DFT results

| formula | symmetry | method | result |
|---|---|---|---|
| TaW3 | P4/mmm | RPA@r2SCAN | E_f -0.08 eV atom⁻¹ |
| CuGa3As2Te2 | P-4m2, No. 115 | r2SCAN | average volume per atom 25.0 A^3/atom |